Formula  Space group  Theory  Remark  Highest-frequency Γ mode without LO–TO splitting [cm⁻¹]
ordered Ba$_{0.5}$Sr$_{0.5}$La$_{2}$MgO$_{5}$  I422  r2SCAN+D3(BJ)-ATM  without LO-TO splitting  644
half-Heusler ErPdSb  -  DFT-PBEsol  without LO-TO splitting  143
LaSc3GaN5  R3m  PET-OMat-S (machine-learned potential)  without LO-TO splitting  598
Cs$_{3}$Au$_{3}$P$_{2}$  R-3m  DFT (r2SCAN)  without LO-TO splitting  309